Calculated properties

Within DFT (r2SCAN), Pt4CuAg2Au5 (Amm2, orthorhombic) is found to have a shear modulus of 40 GPa and a Young's modulus of 110 GPa.

KLa2Te3 (P-3m1, trigonal) was studied in DFT (r2SCAN), where its shear modulus equals 19 GPa and its Young's modulus equals 48 GPa.

Within r²SCAN+U, Na2MoO4 (Fd-3m) is found to have a shear modulus of 33 GPa and a Young's modulus of 85 GPa.

Within r²SCAN+rVV10, BaLa2Se4 (I-42d) is found to have a shear modulus of 32 GPa and a Young's modulus of 80 GPa.

Zr3AsS4 (R-3m, rhombohedral) was studied in DFT (r2SCAN), where its shear modulus equals 20 GPa and its Young's modulus equals 50 GPa.

Sc2ZrO5 (Cmcm, orthorhombic) was studied in DFT (r2SCAN), where its shear modulus equals 66 GPa and its Young's modulus equals 176 GPa.

ordered Hf0.25Ti0.75N (I4/mmm, tetragonal) was studied in DFT (r2SCAN), where its shear modulus equals 187 GPa and its Young's modulus equals 461 GPa.

Within DFT (r2SCAN), La3SnN (P63/mmc, hexagonal) is found to have a shear modulus of 39 GPa and a Young's modulus of 98 GPa.